When Rb3Ta2AsS11 [Cc] is calculated with r²SCAN+rVV10, the elastic constant (C46) is -2.6 GPa.
When tetragonal Ca$_{2}$Ge$_{4}$PtRh$_{3}$ [P$\bar{4}$m2] is calculated with r2SCAN meta-GGA, the volume is 17.9 Å³/atom.
We ran r2SCAN meta-GGA on hexagonal Sn$_{3}$Ti$_{5}$Zn [P6$_{3}$/mcm] and found that its states at the Fermi level per eV per atom of its element (Ti 3d) is 0.97, its states at the Fermi level per eV per atom of its element (Zn 3d) is 0.014, its states at the Fermi level per eV per atom of its element (Sn 5s) is 0.006 and its states at the Fermi level per eV per atom of its element (Sn 5p) is 0.081.
We ran r2SCAN meta-GGA on triclinic Ag$_{2}$Cr$_{2}$O$_{7}$ [P$\bar{1}$] and found that its calculated least direct gap slope with log volume is 1.60 eV and its hydrostatic bulk modulus is 36.6 GPa.
When Ca3FeCl8 [C222] is calculated with r²SCAN+U+rVV10, the electron mass (along b) is 17 m_e and the electron mass (along a) is 32 m_e.
We ran r2SCAN meta-GGA on monoclinic Pd$_{8}$Pt$_{2}$V [C2/m] and found that its nearest neighbours (Pd–Pd) is 2.67 Å, its nearest neighbours (V–Pd) is 2.69 Å and its nearest neighbours (Pt–Pt) is 2.74 Å.
When orthorhombic Ag$_{2}$CaZn [Pnma] is calculated with r2SCAN meta-GGA, the permittivity at 633 nm (ε1) is -14 and the permittivity at 633 nm (ε2) is 14.
When Y6Ru2Ag [Immm] is calculated with r2SCAN meta-GGA, the colour CIELAB (L*) is 79, the colour CIELAB (a*) is -1, the colour CIELAB (b*) is 1 and the colour CIELAB (C*) is 1.
We ran r2SCAN meta-GGA on orthorhombic Ag$_{4}$Pd$_{3}$ [Immm] and found that its plasma frequency is 6.15 eV, its rms Fermi velocity is 7.86 ×10⁵ m/s, its resistivity times mean free path is 12.2 ×10⁻¹⁶ Ω m², its lowest plasma frequency is 5.27 eV, its highest plasma frequency is 6.82 eV and its resistivity times mean free path along best axis is 8.81 ×10⁻¹⁶ Ω m².
When monoclinic KRbSe$_{5}$ [Cm] is calculated with r²SCAN+rVV10, the energy above hull is 5 meV/atom, the cohesive energy is 2.88 eV/atom and the density is 4.20 g/cm³.
We ran r2SCAN meta-GGA on NbMoB [Cmcm] and found that its mean Bader basin volume (Nb) is 12.6 Å³, its mean Bader basin volume (Mo) is 16.5 Å³ and its mean Bader basin volume (B) is 9.5 Å³.
In the lab, O3V2 (phase not stated) shows a band gap of 0.6 eV (approximate, insulating phase below about 150 K). We ran HSE06 hybrid DFT on orthorhombic O$_{3}$V$_{2}$ [Pbca] and found that its calculated band gap is 2.16 eV.
We ran r2SCAN meta-GGA on orthorhombic As$_{2}$CoCr [Pmn2$_{1}$] and found that its field gradient Vzz (Cr) is -1.89 ×10²¹ V/m², its field gradient's asymmetry (Cr) is 0.31, its quadrupole coupling size (Cr) is 6.86 MHz, its highest NQR line (Cr) is 3.48 MHz, its field gradient Vzz (Co) is 1.90 ×10²¹ V/m² and its field gradient's asymmetry (Co) is 0.80.
We ran r²SCAN+U on monoclinic Ba$_{3}$Np$_{2}$O$_{9}$V [Cc] and found that its magnetisation is 0.050 T.
We ran r2SCAN meta-GGA on orthorhombic MnS$_{4}$SnZn [Imma] and found that its elastic constant (C11) is 112 GPa, its elastic constant (C12) is 35.8 GPa, its elastic constant (C13) is 58.9 GPa, its elastic constant (C22) is 141 GPa, its elastic constant (C23) is 63.7 GPa and its elastic constant (C33) is 105 GPa.
When BaTe2 [I4/mcm] is calculated with r²SCAN+rVV10, the gap slope with pressure is -13.2 meV/GPa, the calculated gap slope with log volume is 0.44 eV, the calculated least direct gap slope with log volume is -0.40 eV and the hydrostatic bulk modulus is 33.2 GPa.